First-principles data

free-standing Hf0.5Zr0.5O2 slab (parent phase: polar orthorhombic Pca21, orientation: (010), cation layers: 4), [001] polar axis, Hf and Zr on alternating atomic planes, pristine surfaces by r2SCAN+rVV10 (remark: the same calculation in HSE06 missed its lab check; the k-mesh can miss a band edge) → IP (bulk VBM, average of both sides) 7.71 eV
Ag2Te2O7 [Imma], r2SCAN structure, axes a < c < b by PBEsol + Boltzmann transport with a constant mean free path (remark: the same calculation in r2SCAN missed its lab check; it has a gap, or nearly one, in some functional, so may be no metal; so anisotropic that a polycrystal's value can lie far from the mean) → 295 K Hall concentration (unsigned, from the mean Hall coefficient) 0.391 ×10²² cm⁻³, Hall mobility per nm of mean free path at 295 K 1.23 cm²/(V s)